Computed values

rev-vdW-DF2 predicts that MoOCl3 adsorbed on Si-terminated tetragonal MoSi2(112) precovered with 12.1 O per nm² (1.24 nm² cell) (remark: this method missed its lab check on clean surfaces; the surface itself rearranges; it may split as it lands; an adsorbed state may be short-lived; the layer has a lower arrangement that the search missed; may include a further rebuilding of the surface; it binds differently on the clean surface) has a change in adsorption energy from the clean surface (positive if weaker) of 2.53 eV.
r2SCAN+rVV10//rev-vdW-DF2 predicts that H<sub>2</sub> on the (110) surface of molybdenum precovered with 1.1 C<sub>6</sub>H<sub>6</sub> species per nm² (1.75 nm² surface supercell) (remark: the same calculation in rev-vdW-DF2 missed its lab check on clean surfaces; it may split as it lands; the clean surface's cell may differ in width) has a change in adsorption energy from the clean surface (positive if weaker) of 0.01 eV.